{"formula": "BiGa2S4", "sg": "P4/nnc", "case": "temperature: 600, bands: hse06, doping: 19", "xc": "Boltzmann transport at a constant relaxation time (r2SCAN's bands fitted to HSE06's, with spin-orbit coupling)", "S (ne = 10¹⁹ cm⁻³, T = 600 K, constant τ) [μV/K]": -497, "electron inertial (conductivity) effective mass at 600 K for n = 10¹⁹ cm⁻³ [m_e]": 4.87, "complexity factor at 600 K under 10¹⁹ cm⁻³ electron doping": 0.3, "maximum n-type power factor at 600 K (τ = 10 fs) [μW/(cm K²)]": 6.4, "best-axis power factor S²σ at optimal electron doping at 600 K for a relaxation time of 10 fs [μW/(cm K²)]": 7.4, "ratio of the maximum n-type power factor along the best axis to the worst-axis power factor at the same carrier concentration and 600 K": 1.2}